Computed values

IrSn2 [Fm-3m], Ge substituting for Sn, 12.5% Ge by DFT (r2SCAN) → density of states within about 0.4 eV of the Fermi level 0.425 states/eV per atom
HfZr4TiN6 [No. 6], neutral vacancy on the Zr sublattice (VZr) (site 4 of 4), 24-atom supercell by v2-sregTM → density of states within about 0.4 eV of the Fermi level 0.307 states/eV per atom
Ba5Ga2Bi5 [C2/m], (110) surface, 9.0 Å film by DFT-PBEsol → density of states within about 0.2 eV of the Fermi level 0.353 states/eV per atom
ZrTi2Sn2Se10 [No. 12], two-dimensional (2D) nanosheet, N = 2 layers by rev-vdW-DF2 (remark: doubtful: the gap is so narrow that the bands may be crossed or inverted) → theoretical smallest direct gap 0.207 eV